DFT results

At the r²SCAN on r²SCAN+rVV10 geometries level, a surface N atom (bonded to 3 Si, and to Al of the adsorbate; 0.1 Å below the adsorbate-free surface's top heavy atom) beside reacted AlMe2Cl (split into CH3Al (on N), CH3 (on Si) and Cl (on Si)) on bare β-Si3N4(10-10) (coverage 0.76 per nm²) (remark: other products may be lower) shows a Bader charge of N (ground state) of -2.34 e and a Bader charge of N (with the core hole, counting its charge) of -1.75 e.